Compound	Space group	Theory	Permittivity at 633 nm (ε1)	Permittivity at 633 nm (ε2)
purple plague (AuAl2)	-	r2SCAN	-5.5	2.1
TaRu3Al2	#123	r2SCAN	16	18
BaCu9Ge4	#140	r2SCAN	-6.5	30
HfTiPdCu	P4mm	r2SCAN	6.3	21
Hf2TiFe3	#123	r2SCAN	12	22
Er3NiAl3Ge2	P-62m	r2SCAN	4.5	19
Au6Zn6Ga	P6/mmm	r2SCAN	-22	20
LaPdZn6	P4/mmm	r2SCAN	-15	17